Computed values

[PET-OMAD-S (machine-learned potential)] Ga2AlN3 (P3m1): directionally averaged lattice thermal conductivity κL at room temperature = 122.1 W/m-K, lattice thermal conductivity perpendicular to the c axis at room temperature = 136.7 W/m-K, c-axis lattice thermal conductivity at room temperature = 92.94 W/m-K, orientation-averaged phonon thermal conductivity at room temperature for isotopically pure material = 134.6 W/m-K